Calculated properties

## VGa3 (I4/mmm)
r²SCAN results
ε″ (interband, 0.5 eV): 15
ε″ (interband, 0.75 eV): 15
ε″ (interband, 1 eV): 15
ε″ (interband, 1.25 eV): 16
ε″ (interband, 1.5 eV): 26
ε″ (interband, 2 eV): 20

## CuIrZr<sub>4</sub> (P4/mmm, no. 123)
r²SCAN results
ε″ (interband, 0.5 eV): 78
ε″ (interband, 0.75 eV): 62
ε″ (interband, 1 eV): 51
ε″ (interband, 1.25 eV): 40
ε″ (interband, 1.5 eV): 25
ε″ (interband, 2 eV): 27

## NiDyGe<sub>3</sub> (Cmmm, no. 65)
r²SCAN results
ε″ (interband, 3 eV): 15
ε″ (interband, 5 eV): 11

## CuPt<sub>2</sub>Zr (P4/mmm, no. 123)
r²SCAN results
ε″ (interband, 3 eV): 15
ε″ (interband, 5 eV): 11

## PbTl<sub>2</sub>Ca<sub>3</sub> (Cmmm, no. 65)
r²SCAN results
ε″ (interband, 3 eV): 7.6
ε″ (interband, 5 eV): 5.7

## Rh<sub>4</sub>MgSr<sub>2</sub>As<sub>3</sub> (P-4m2, no. 115)
r²SCAN results
ε″ (interband, 3 eV): 8.7
ε″ (interband, 5 eV): 5.3

## Ca3In2Ge4 (C2/m)
r²SCAN results
ε″ (interband, 3 eV): 22
ε″ (interband, 5 eV): 6.6

## YLaSbO<sub>2</sub> (I4mm, no. 107)
r²SCAN results
ε″ (interband, 3 eV): 1.4
ε″ (interband, 5 eV): 5.5

## In<sub>5</sub>MgSe<sub>8</sub> (F-43m, no. 216)
r2SCAN+rVV10 results
ε″ (interband, 0.5 eV): 7.0
ε″ (interband, 0.75 eV): 0.19
ε″ (interband, 1 eV): 0.19
ε″ (interband, 1.25 eV): 0.16
ε″ (interband, 1.5 eV): 0.17
ε″ (interband, 2 eV): 0.15

## AgSr<sub>2</sub>Ge<sub>3</sub> (Fmmm, no. 69)
r²SCAN results
ε″ (interband, 0.5 eV): 12
ε″ (interband, 0.75 eV): 16
ε″ (interband, 1 eV): 17
ε″ (interband, 1.25 eV): 16
ε″ (interband, 1.5 eV): 11
ε″ (interband, 2 eV): 16

## AuRhMn<sub>2</sub>N (P4/mmm, no. 123)
r²SCAN results
ε″ (interband, 3 eV): 14
ε″ (interband, 5 eV): 8.3

## Zr3AgO (Pm-3m)
r²SCAN results
ε″ (interband, 0.5 eV): 62
ε″ (interband, 0.75 eV): 42
ε″ (interband, 1 eV): 29
ε″ (interband, 1.25 eV): 25
ε″ (interband, 1.5 eV): 22
ε″ (interband, 2 eV): 20

## Nb4AuC2Sb (P-6m2)
r²SCAN results
ε″ (interband, 0.5 eV): 52
ε″ (interband, 0.75 eV): 68
ε″ (interband, 1 eV): 64
ε″ (interband, 1.25 eV): 47
ε″ (interband, 1.5 eV): 32
ε″ (interband, 2 eV): 21

## Al<sub>4</sub>Ga<sub>3</sub>Ba (P4/mmm, no. 123)
r²SCAN results
ε″ (interband, 0.5 eV): 33
ε″ (interband, 0.75 eV): 33
ε″ (interband, 1 eV): 39
ε″ (interband, 1.25 eV): 50
ε″ (interband, 1.5 eV): 40
ε″ (interband, 2 eV): 25

## PdIr<sub>9</sub>W<sub>2</sub> (P4/mmm, no. 123)
r²SCAN results
ε″ (interband, 0.5 eV): 104
ε″ (interband, 0.75 eV): 60
ε″ (interband, 1 eV): 63
ε″ (interband, 1.25 eV): 57
ε″ (interband, 1.5 eV): 58
ε″ (interband, 2 eV): 49

## AlPt<sub>2</sub>PdZr<sub>3</sub>Mg<sub>2</sub> (Amm2, no. 38)
r²SCAN results
ε″ (interband, 3 eV): 11
ε″ (interband, 5 eV): 8.4

## Zn<sub>4</sub>Fe<sub>5</sub> (I4/mmm, no. 139)
r²SCAN results
ε″ (interband, 0.5 eV): 81
ε″ (interband, 0.75 eV): 44
ε″ (interband, 1 eV): 31
ε″ (interband, 1.25 eV): 25
ε″ (interband, 1.5 eV): 21
ε″ (interband, 2 eV): 15

## Y<sub>6</sub>C<sub>2</sub>NSe<sub>3</sub> (C2/m, no. 12)
r²SCAN results
ε″ (interband, 0.5 eV): 0.68
ε″ (interband, 0.75 eV): 0.19
ε″ (interband, 1 eV): 0.06
ε″ (interband, 1.25 eV): 0.03
ε″ (interband, 1.5 eV): 0.20
ε″ (interband, 2 eV): 4.8

## IrLaGe (P6<sub>3</sub>/mmc, no. 194)
r²SCAN results
ε″ (interband, 3 eV): 12
ε″ (interband, 5 eV): 7.2

## GaIr<sub>3</sub>Sc<sub>2</sub> (P6<sub>3</sub>/mmc, no. 194)
r²SCAN results
ε″ (interband, 3 eV): 18
ε″ (interband, 5 eV): 7.4

## Sc<sub>4</sub>C (P-3m1, no. 164)
r²SCAN results
ε″ (interband, 3 eV): 11
ε″ (interband, 5 eV): 5.4

## Ni21SnB20 (Pm-3m)
r²SCAN results
ε″ (interband, 0.5 eV): 59
ε″ (interband, 0.75 eV): 28
ε″ (interband, 1 eV): 37
ε″ (interband, 1.25 eV): 36
ε″ (interband, 1.5 eV): 29
ε″ (interband, 2 eV): 13

## Cu<sub>3</sub>Sc<sub>2</sub> (Fdd2, no. 43)
r²SCAN results
ε″ (interband, 3 eV): 9.3
ε″ (interband, 5 eV): 6.7

## AuCaSrSi<sub>3</sub> (Fmmm, no. 69)
r²SCAN results
ε″ (interband, 0.5 eV): 14
ε″ (interband, 0.75 eV): 26
ε″ (interband, 1 eV): 16
ε″ (interband, 1.25 eV): 8.2
ε″ (interband, 1.5 eV): 7.6
ε″ (interband, 2 eV): 12

## Sn<sub>3</sub>PtCa<sub>4</sub> (Pmm2, no. 25)
r²SCAN results
ε″ (interband, 3 eV): 11
ε″ (interband, 5 eV): 6.3

## Al<sub>3</sub>V<sub>2</sub> (P4/m, no. 83)
r²SCAN results
ε″ (interband, 3 eV): 13
ε″ (interband, 5 eV): 11

## InZnCuSc (F-43m, no. 216)
r²SCAN results
ε″ (interband, 3 eV): 16
ε″ (interband, 5 eV): 10

## Pt<sub>2</sub>RhCaB (P4/mmm, no. 123)
r²SCAN results
ε″ (interband, 0.5 eV): 20
ε″ (interband, 0.75 eV): 26
ε″ (interband, 1 eV): 33
ε″ (interband, 1.25 eV): 36
ε″ (interband, 1.5 eV): 36
ε″ (interband, 2 eV): 30

## NiZr<sub>3</sub>N (Cmcm, no. 63)
r²SCAN results
ε″ (interband, 3 eV): 12
ε″ (interband, 5 eV): 9.3

## Ca2AuGeSi2 (Fmmm)
r²SCAN results
ε″ (interband, 0.5 eV): 14
ε″ (interband, 0.75 eV): 22
ε″ (interband, 1 eV): 17
ε″ (interband, 1.25 eV): 8.9
ε″ (interband, 1.5 eV): 8.7
ε″ (interband, 2 eV): 16

## Al<sub>2</sub>Cu<sub>5</sub>Si (I4/mmm, no. 139)
r²SCAN results
ε″ (interband, 0.5 eV): 41
ε″ (interband, 0.75 eV): 35
ε″ (interband, 1 eV): 38
ε″ (interband, 1.25 eV): 34
ε″ (interband, 1.5 eV): 30
ε″ (interband, 2 eV): 17

## ZnPt<sub>2</sub>Mg (P4/mmm, no. 123)
r²SCAN results
ε″ (interband, 3 eV): 11
ε″ (interband, 5 eV): 6.4